tetragonal ZnPbSiSe4 (space group I-4) / r2SCAN+rVV10 / conduction-band effective mass 0.57 m₀
tetragonal NbScSr2O6 (space group P4/mmm) / r2SCAN (remark: doubtful) / conduction-band effective mass 0.44 m₀
monoclinic NbScO4 (space group P2_1), on the lattice of AlNbO4 / PBEsol+U / conduction-band effective mass 1.68 m₀
trigonal TiZrHfO6 (space group P3m1) / PBEsol+U / conduction-band effective mass 1.78 m₀
orthorhombic PbBaSi2O6 (space group Amm2) / PBE (remark: doubtful: it relaxed to a cell whose proportions differ from the given one's by over 8%) / conduction-band effective mass 0.84 m₀
monoclinic WHfO5 (space group Pm), +2.4% shear strain between [010] and [001] / mBJ / conduction-band effective mass 0.94 m₀
tetragonal TiHfPb2O6 (space group P4/mmm), at 3 GPa / r2SCAN (remark: doubtful) / conduction-band effective mass 0.79 m₀
AgH4InO4 (space group P2/m) / PBE+D3(BJ) / conduction-band effective mass 0.35 m₀